TaVGe (space group P$\bar{6}$2m)
functional: r2SCAN
plasma frequency: 1.76 eV
rms Fermi velocity: 3.00 ×10⁵ m/s
resistivity times mean free path: 50.8 ×10⁻¹⁶ Ω m²
lowest plasma frequency: 1.70 eV
highest plasma frequency: 1.87 eV
resistivity times mean free path along best axis: 48.4 ×10⁻¹⁶ Ω m²

Cs$_{4}$Rb$_{3}$AgCl$_{8}$ (space group C2/m)
functional: r²SCAN+rVV10 shifted to the HSE06 gap
refractive index at long wavelengths: 1.61
electronic permittivity: 2.58
refractive index at 589 nm: 1.62
birefringence at long wavelengths: 0.007
birefringence at 589 nm: 0.008
Abbe number: 46

B1 Cu1 Ir2 Y1 (space group P4/mmm)
functional: r2SCAN
colour CIELAB (L*): 76
colour CIELAB (a*): 0.00
colour CIELAB (b*): 1
colour CIELAB (C*): 1

Pb$_{2}$RhF$_{7}$ (space group P2$_{1}$/c)
functional: r²SCAN shifted to the HSE06 gap
onset of direct absorption at 1 per μm: 4.09 eV
calculated onset above band gap: 0.18 eV
onset of direct absorption at 10 per μm: 5.80 eV
direct absorption at 589 nm: 0.00 per μm
efficiency of an ideal solar cell 0.5 μm thick by direct absorption: 0.0 %

CaSbF5 (space group C2/c)
functional: r2SCAN
calculated least direct gap with spin-orbit coupling: 3.13 eV

TiTa$_{6}$Mo$_{2}$ (space group C2/m)
functional: r2SCAN
volume: 17 Å³/atom

CaC2-type YC$_{2}$
functional: r2SCAN
unscreened plasma energy of free electrons: 6.97 eV
least unscreened plasma energy over polarisations: 6.41 eV
lowest plasmon: 3.38 eV
interband onset: 4.07 eV
width of clear window above plasmon: 0.69 eV
plasmonic quality −ε1/ε2 at 633 nm: 11

Ti$_{5}$Pt$_{4}$Ga (space group P4/mmm)
functional: r2SCAN
field gradient Vzz (Ga): -9.14 ×10²¹ V/m²
field gradient's asymmetry (Ga): 0.00
quadrupole coupling size (Ga): 37.8 MHz
highest NQR line (Ga): 18.9 MHz